Simulation summary

formula; system; functional; remark; initial-state In 1s binding-energy shift (relative to its element's mean in the defect-free film) [eV]; initial-state In 1s binding-energy shift (relative to the same atom without the defect) [eV]
non-crystalline In-Ga oxide of metal composition In:Ga = 1:2; "In atom (bonded to 5 O; to 6 O without the defect; 2.30 Å from the defect) at an O vacancy with one H 2.7 Å away (charge -1; as H on metal; the missing O was bonded to 1 In and 2 Ga; the metals nearest to the vacant site are Ga at 0.8 Å, In at 2.3 Å, Ga at 2.8 Å, Ga at 3.2 Å and Ga at 3.5 Å)"; r²SCAN; "not checked against measurements; a learned potential made the glass; metals trap two of the electrons, and in HSE06 such forms are almost never as stable as charge +1; without the cell's charged background, about 0.2 eV higher per unit of positive charge; with the core hole its sign may differ"; -0.36; 0.29
amorphous In-Ga-Zn oxide (In:Ga:Zn = 5:1:6); "In atom (with a share of the trapped electrons; neighbours O at 2.09, 2.10 and 2.17 Å; nearest metal Zn at 2.82 Å; 4.02 Å from the defect) at interstitial H (charge -1; as a hydroxyl; nearest metals Zn at 2.2 Å, Zn at 2.4 Å, In at 2.5 Å, Zn at 2.7 Å and In at 2.7 Å)"; r²SCAN; "not checked against measurements; a learned potential made the glass; it may ionize in a larger cell; metals trap two of the electrons, and in HSE06 such forms are almost never as stable as charge +1; without the cell's charged background, about 0.2 eV higher per unit of positive charge; with the core hole its sign may differ"; 0.04; 0.14
non-crystalline In-Ga oxide of metal composition In:Ga = 1:5; "In atom (bonded to 6 O; 3.80 Å from the defect) at an O vacancy (charge 0; the missing O was bonded to 3 Ga; nearest metals Ga at 1.5 Å, Ga at 2.0 Å, Ga at 2.1 Å, In at 3.5 Å and Ga at 3.7 Å)"; r²SCAN; "not checked against measurements; a learned potential made the glass; with the core hole its sign may differ"; 0.07; 0.01
In-Ga-Zn oxide (amorphous, 3:1:2 metal atomic ratio); "In atom (bonded to 6 O; to 5 O without the defect; 2.93 Å from the defect) at an O vacancy (charge +2; the missing O was bonded to 2 In, 1 Ga and 1 Zn; nearest metals In at 1.9 Å, Ga at 2.0 Å, In at 2.6 Å, In at 2.9 Å and Zn at 3.2 Å)"; r²SCAN; "not checked against measurements; a learned potential made the glass; includes a lasting rearrangement of the glass; without the cell's charged background, about 0.2 eV higher per unit of positive charge; with the core hole its sign may differ"; 0.35; 0.06
non-crystalline In-Zn oxide of metal composition In:Zn = 1:1; "In atom (bonded to 5 O; to 6 O without the defect; 3.18 Å from the defect) at an O vacancy holding two H (charge +2; as one H on metal and a hydroxyl; the missing O was bonded to 3 In and 1 Zn; nearest metals Zn at 1.8 Å, In at 2.2 Å, In at 2.3 Å, In at 2.8 Å and In at 3.0 Å)"; r²SCAN; "not checked against measurements; a learned potential made the glass; without the cell's charged background, about 0.2 eV higher per unit of positive charge; with the core hole its sign may differ"; 0.36; 0.14
non-crystalline In-Zn oxide of metal composition In:Zn = 2:1; "In atom (bonded to 5 O; 3.76 Å from the defect) at an O vacancy holding one H (charge +1; as H on metal; the missing O was bonded to 2 In and 2 Zn; nearest metals Zn at 1.8 Å, Zn at 2.0 Å, In at 2.1 Å, In at 3.0 Å and In at 3.7 Å)"; r²SCAN; "not checked against measurements; a learned potential made the glass; includes a lasting rearrangement of the glass; without the cell's charged background, about 0.2 eV higher per unit of positive charge; with the core hole its sign may differ"; 0.40; 0.30
amorphous In-Ga-Zn oxide (In:Ga:Zn = 2:3:1); "In atom (bonded to 6 O; 2.34 Å from the defect) at interstitial H (charge -1; as a hydroxyl; nearest metals In at 2.3 Å, Ga at 2.5 Å, Ga at 2.6 Å, Ga at 2.7 Å and Zn at 3.0 Å)"; r²SCAN; "not checked against measurements; a learned potential made the glass; metals trap two of the electrons, and in HSE06 such forms are almost never as stable as charge +1; includes a lasting rearrangement of the glass; without the cell's charged background, about 0.2 eV higher per unit of positive charge; with the core hole its sign may differ"; 0.11; -0.04
non-crystalline In-Zn oxide of metal composition In:Zn = 1:2; "In atom (bonded to 6 O; 3.63 Å from the defect) at two interstitial H from a split H2 (charge 0; as one H on metal and a hydroxyl; the metals nearest to either H are Zn at 1.6 Å, Zn at 2.4 Å, Zn at 2.4 Å, Zn at 2.5 Å and In at 2.6 Å)"; r²SCAN; "not checked against measurements; a learned potential made the glass; with the core hole its sign may differ"; 0.01; 0.05
In-Ga-Zn oxide (amorphous, 3:1:1 metal atomic ratio); "In atom (bonded to 5 O; to 6 O without the defect; 2.94 Å from the defect) at an O vacancy holding two H (charge +2; as one H on metal and a hydroxyl; the missing O was bonded to 2 In and 1 Ga; nearest metals Ga at 1.7 Å, In at 2.3 Å, In at 2.9 Å, In at 3.3 Å and Zn at 3.4 Å)"; r²SCAN; "not checked against measurements; a learned potential made the glass; includes a lasting rearrangement of the glass; without the cell's charged background, about 0.2 eV higher per unit of positive charge; with the core hole its sign may differ"; 0.55; 0.24
In-Ga-Zn oxide (amorphous, 2:1:2 metal atomic ratio); "In atom (bonded to 6 O; to 5 O without the defect; 3.84 Å from the defect) at an O vacancy holding one H (charge -1; as H on metal; the missing O was bonded to 3 In and 1 Zn; nearest metals In at 1.8 Å, In at 2.2 Å, Zn at 2.2 Å, In at 2.3 Å and Zn at 3.7 Å)"; r²SCAN; "not checked against measurements; a learned potential made the glass; it may ionize in a larger cell; metals trap two of the electrons, and in HSE06 such forms are almost never as stable as charge +1; without the cell's charged background, about 0.2 eV higher per unit of positive charge; with the core hole its sign may differ"; -0.18; -0.38
amorphous In-Ga-Zn oxide (In:Ga:Zn = 3:2:1); "In atom (bonded to 6 O; 3.47 Å from the defect) at interstitial H (charge -1; as H on metal; nearest metals In at 1.8 Å, In at 2.2 Å, Zn at 2.8 Å, In at 3.2 Å and Ga at 3.4 Å)"; r²SCAN; "not checked against measurements; a learned potential made the glass; usually not the lowest form at this charge; without the cell's charged background, about 0.2 eV higher per unit of positive charge; with the core hole its sign may differ"; -0.32; -0.22
amorphous In2O3; "In atom (bonded to 6 O; to 5 O without the defect; 2.82 Å from the defect) at interstitial H (charge +1; as a hydroxyl; nearest metals In at 2.6 Å, In at 2.6 Å, In at 2.6 Å, In at 2.7 Å and In at 2.8 Å)"; r²SCAN; "not checked against measurements; a learned potential made the glass; without the cell's charged background, about 0.2 eV higher per unit of positive charge; with the core hole its sign may differ"; -0.46; -0.23
non-crystalline In-Ga oxide of metal composition In:Ga = 1:1; "In atom (bonded to 5 O; to 4 O without the defect; 2.58 Å from the defect) at interstitial H (charge +1; as a hydroxyl; nearest metals In at 2.6 Å, In at 2.6 Å, In at 3.0 Å, In at 3.4 Å and In at 3.4 Å)"; r²SCAN; "not checked against measurements; a learned potential made the glass; without the cell's charged background, about 0.2 eV higher per unit of positive charge; with the core hole its sign may differ"; 0.10; 0.03
In-Ga-Zn oxide (amorphous, 4:1:1 metal atomic ratio); "In atom (neighbours O at 2.11, 2.14, 2.15, 2.27 and 2.35 Å; H at 1.93 Å; nearest metal In at 3.19 Å; 1.93 Å from the defect) at an O vacancy holding one H (charge +1; as H on metal; the missing O was bonded to 4 In; nearest metals In at 2.1 Å, In at 2.2 Å, In at 2.3 Å, In at 2.8 Å and In at 3.8 Å)"; r²SCAN; "not checked against measurements; a learned potential made the glass; without the cell's charged background, about 0.2 eV higher per unit of positive charge; with the core hole its sign may differ"; 0.39; 0.31
amorphous In-Ga oxide (In:Ga = 2:1); "In atom (with a share of the trapped electrons; neighbours O at 2.18, 2.23, 2.24, 2.29 and 2.47 Å; nearest metal In at 2.87 Å; 3.51 Å from the defect) at interstitial H (charge -1; as a hydroxyl; nearest metals Ga at 2.4 Å, In at 2.5 Å, In at 2.7 Å, In at 2.7 Å and In at 2.8 Å)"; r²SCAN; "not checked against measurements; a learned potential made the glass; metals trap two of the electrons, and in HSE06 such forms are almost never as stable as charge +1; without the cell's charged background, about 0.2 eV higher per unit of positive charge; with the core hole its sign may differ"; 0.34; 0.43
amorphous In-Zn oxide (In:Zn = 5:1); "In atom (bonded to 6 O; 3.89 Å from the defect) at interstitial H (charge -1; as H on metal; nearest metals In at 1.8 Å, In at 2.2 Å, In at 2.8 Å, In at 3.0 Å and In at 3.3 Å)"; r²SCAN; "not checked against measurements; a learned potential made the glass; the structure isn't a minimum in HSE06; usually not the lowest form at this charge; without the cell's charged background, about 0.2 eV higher per unit of positive charge; with the core hole its sign may differ"; -0.17; -0.08
amorphous In-Zn oxide (In:Zn = 1:3); "In atom (bonded to 5 O; to 6 O without the defect; 2.57 Å from the defect) at an O vacancy (charge 0; the missing O was bonded to 1 In and 3 Zn; nearest metals Zn at 1.6 Å, Zn at 1.8 Å, Zn at 1.8 Å, In at 2.6 Å and Zn at 3.1 Å)"; r²SCAN; "not checked against measurements; a learned potential made the glass; with the core hole its sign may differ"; 0.25; 0.26
amorphous InGaZnO4; "In atom (bonded to 4 O and 1 H; to 6 O without the defect; 1.91 Å from the defect) at an O vacancy with one H 4.0 Å away (charge -1; as H on metal; the missing O was bonded to 1 In, 1 Ga and 1 Zn; the metals nearest to the vacant site are Ga at 1.4 Å, In at 1.7 Å, Zn at 2.2 Å, Zn at 3.3 Å and In at 3.5 Å)"; r²SCAN; "not checked against measurements; a learned potential made the glass; metals trap two of the electrons, and in HSE06 such forms are almost never as stable as charge +1; without the cell's charged background, about 0.2 eV higher per unit of positive charge; with the core hole its sign may differ"; -0.03; 0.32
In-Ga-Zn oxide (amorphous, 10:1:1 metal atomic ratio); "In atom (bonded to 5 O; 3.13 Å from the defect) at interstitial H (charge -1; as a hydroxyl; nearest metals In at 2.6 Å, In at 2.6 Å, In at 2.7 Å, In at 2.8 Å and In at 3.1 Å)"; r²SCAN; "not checked against measurements; a learned potential made the glass; it may ionize in a larger cell; metals trap two of the electrons, and in HSE06 such forms are almost never as stable as charge +1; without the cell's charged background, about 0.2 eV higher per unit of positive charge; with the core hole its sign may differ"; 0.35; 0.37
non-crystalline In-Ga oxide of metal composition In:Ga = 3:1; "In atom (bonded to 5 O; 2.49 Å from the defect) at interstitial H (charge -1; as a hydroxyl; nearest metals In at 2.5 Å, In at 2.5 Å, In at 2.6 Å, In at 2.8 Å and In at 3.2 Å)"; r²SCAN; "not checked against measurements; a learned potential made the glass; metals trap two of the electrons, and in HSE06 such forms are almost never as stable as charge +1; includes a lasting rearrangement of the glass; without the cell's charged background, about 0.2 eV higher per unit of positive charge; with the core hole its sign may differ"; -0.12; 0.14
In-Ga-Zn oxide (amorphous, 2:1:1 metal atomic ratio); "In atom (bonded to 5 O; 3.23 Å from the defect) at an O vacancy with one H 2.3 Å away (charge -1; as H on metal; the missing O was bonded to 1 In and 2 Ga; the metals nearest to the vacant site are Ga at 1.7 Å, In at 1.7 Å, Ga at 2.2 Å, Zn at 3.2 Å and In at 3.2 Å)"; r²SCAN; "not checked against measurements; a learned potential made the glass; it may ionize in a larger cell; metals trap two of the electrons, and in HSE06 such forms are almost never as stable as charge +1; without the cell's charged background, about 0.2 eV higher per unit of positive charge; with the core hole its sign may differ"; 0.12; -0.04
amorphous In-Ga-Zn oxide (In:Ga:Zn = 1:2:1); "In atom (bonded to 4 O; to 5 O without the defect; 3.11 Å from the defect) at interstitial H (charge -1; as a hydroxyl; nearest metals Ga at 2.4 Å, Ga at 2.5 Å, In at 3.1 Å, Ga at 3.3 Å and Ga at 3.3 Å)"; r²SCAN; "not checked against measurements; a learned potential made the glass; metals trap two of the electrons, and in HSE06 such forms are almost never as stable as charge +1; includes a lasting rearrangement of the glass; without the cell's charged background, about 0.2 eV higher per unit of positive charge; with the core hole its sign may differ"; 0.30; -0.10
In-Ga-Zn oxide (amorphous, 5:1:3 metal atomic ratio); "In atom (bonded to 6 O; 3.59 Å from the defect) at an O vacancy with one H 3.8 Å away (charge -1; as H on metal; the missing O was bonded to 1 Ga and 2 Zn; the metals nearest to the vacant site are In at 1.6 Å, In at 1.8 Å, Zn at 1.9 Å, Zn at 3.5 Å and In at 3.6 Å)"; r²SCAN; "not checked against measurements; a learned potential made the glass; it may ionize in a larger cell; metals trap two of the electrons, and in HSE06 such forms are almost never as stable as charge +1; without the cell's charged background, about 0.2 eV higher per unit of positive charge; with the core hole its sign may differ"; 0.05; -0.02
In-Ga-Zn oxide (amorphous, 1:3:6 metal atomic ratio); "In atom (neighbours O at 2.05, 2.05, 2.10 and 2.17 Å; nearest metal Ga at 3.22 Å; 2.55 Å from the defect) at an O vacancy (charge +2; the missing O was bonded to 3 In and 1 Zn; nearest metals Zn at 2.4 Å, In at 2.4 Å, In at 2.5 Å, In at 2.7 Å and In at 2.9 Å)"; r²SCAN; "not checked against measurements; a learned potential made the glass; includes a lasting rearrangement of the glass; without the cell's charged background, about 0.2 eV higher per unit of positive charge; with the core hole its sign may differ"; 0.75; 0.46